Computed values

| formula | system | method | remark | shortest adsorbate–surface Mo–Ru distance [Å] |
|---|---|---|---|---|
| Mo(NMe2)4 adsorbed on bare RuO2(110) | molecular adsorbate, areal density 0.85 nm⁻² | rev-vdW-DF2 | at best metastable, as a reacted form is lower in r2SCAN+rVV10 | 2.60 |